Simulation summary

| formula | space group | theory | remark | result |
|---|---|---|---|---|
| Y4C3 | I-43d, #220 | r2SCAN+SOC | The undoped crystal's own electrons and holes change the coefficient by 10 μV/K or more up to 10¹⁸ per cm³ at 900 K, and the second set's often at heavier doping and lower temperature too. Those values hang on the gap, and on giving electrons and holes the same relaxation time. r2SCAN usually makes a gap too narrow. HSE06 gives these bands a gap of 1.13 eV | intrinsic electron or hole concentration at 600 K 2.2e+16 cm^-3; intrinsic electron or hole concentration at 900 K 6.5e+17 cm^-3 |
| Mn5C2 | C2/c, #15 | r²SCAN | - | per-axis rms displacement of Mn atoms from equilibrium at 0 K 0.040 angstrom; per-axis rms displacement of C atoms from equilibrium at 0 K 0.060 angstrom |